DFT results

Crystal & Functional & Remark & Result \\
\hline
GaP:Be (26% GaAs, [Be] = 10^17.18 cm⁻³, growth temperature 900 °C, anion share 0.15) & HSE (33% exact exchange) with charged-cell correction & - & acceptor binding energy 0.0343 eV \\
aluminum-doped 4H-SiC with a doping concentration of 10^20 cm⁻³, annealed at 1200 °C after growth at 2000 °C, an anion share of 0.5 and a hydrogen pressure of 10^−1 bar & HSE06 defect energies with charge correction & hydrogen from H2 or its compound with the anion, whichever gives it the lower chemical potential & acceptor binding energy 0.213 eV \\
magnesium-doped AlN containing 2 mol% GaN, with a dopant concentration of 10^15.5 cm⁻³, after growth in 10^0 bar of hydrogen at 1275 °C and anion share 1 followed by annealing at 1275 °C & VASP (PBEsol with hybrid band edges) & hydrogen from H2 or its compound with the anion, whichever gives it the lower chemical potential & acceptor binding energy 1.20 eV \\
Cu2O, doped with 10^18.5 cm⁻³ Li, grown at 1100 °C with anion share 1 & HSE06 defect energies with PBEsol corrections & - & acceptor binding energy 0.145 eV \\
crystal of GeO$_2$ with aluminum doping of 10^15.5 per cm³, thermally annealed at 1000 °C following 1000 °C growth at anion share 1 under hydrogen at 10^0 bar & VASP (PBEsol with hybrid band edges) & hydrogen from H2 or its compound with the anion, whichever gives it the lower chemical potential & acceptor binding energy 0.313 eV \\
Si, doped with 10^19.8 cm⁻³ B, grown at 1000 °C with 10^−2 bar of hydrogen, annealed at 375 °C & HSE (25% exact exchange in Si, 33% in Ge) & - & acceptor binding energy 0.0283 eV \\
zinc-doped GaAs containing 35 mol% AlAs, with a dopant concentration of 10^18.4 cm⁻³, after growth in 10^−1 bar of hydrogen at 800 °C and anion share 0.6 followed by annealing at 400 °C & HSE (33% exact exchange) with PBEsol spin-orbit shift & - & acceptor binding energy 0.0521 eV \\
SnO, doped with 10^17.5 cm⁻³ Tl, grown at 450 °C with anion share 1 & HSE (33% exact exchange) with charged-cell correction & - & acceptor binding energy 0.0606 eV \\
SnSe, doped with 10^19.04 cm⁻³ Tl, grown at 300 °C with anion share 1 & HSE (33% exact exchange) & - & acceptor binding energy 0.00324 eV \\
WS$_2$ containing 10^20.67 Nb atoms/cm³, grown at 1100 °C and anion richness 0.9 (0 = anion-poor, 1 = anion-rich) & HSE06 with charged-cell correction & - & acceptor binding energy 0.177 eV \\
GaN containing 10^15 Mg atoms/cm³, grown at 910 °C and anion richness 1 (0 = anion-poor, 1 = anion-rich) & HSE (33% exact exchange) & - & acceptor binding energy 0.461 eV \\
cubic-phase GaN containing 10^15 magnesium atoms/cm³ and 10^19 indium atoms/cm³, grown in 10^0 bar of hydrogen at 1050 °C (anion share 1) and subsequently heat-treated at 1050 °C & VASP (PBEsol with hybrid band edges) & hydrogen from H2 or its compound with the anion, whichever gives it the lower chemical potential & acceptor binding energy 0.127 eV \\
MoS$_2$ containing 10^19.42 Ta atoms/cm³, grown at 1100 °C and anion richness 1 (0 = anion-poor, 1 = anion-rich) & HSE06 with charged-cell correction & - & acceptor binding energy 0.175 eV \\
CuGaSe$_2$ doped to 10^16.5 cm⁻³ with arsenic and prepared at a growth temperature of 350 °C, a copper share of 0.5 and an anion share of 1 & VASP (PBEsol) & - & acceptor binding energy 0.0408 eV; log10 of the compensating charge concentration in cm⁻³ 18.53 \\
GaAs containing 10^19.85 Be atoms/cm³, grown at 850 °C and anion richness 0.5 (0 = anion-poor, 1 = anion-rich) & HSE (33% exact exchange) with PBEsol spin-orbit shift & - & acceptor binding energy 0.0205 eV \\
CuI containing 10^15 Li atoms/cm³, grown at 150 °C and anion richness 0.85 (0 = anion-poor, 1 = anion-rich) & HSE (33% exact exchange) with PBEsol spin-orbit shift & - & acceptor binding energy 0.150 eV \\